Simulation summary

HfWO4 (I41md), (100) surface, 10.2 Å film; r²SCAN; average nearest-neighbor distance 1.953 Å; separation of the film's two opposite outermost atomic planes 9.443 Å; shortest interatomic distance 1.810 Å
orthorhombic Hf2TiN (No. 71), (100) slab, d_slab = 11.3 Å; r²SCAN; average nearest-neighbor distance 2.112 Å; separation of the film's two opposite outermost atomic planes 9.867 Å; shortest interatomic distance 2.044 Å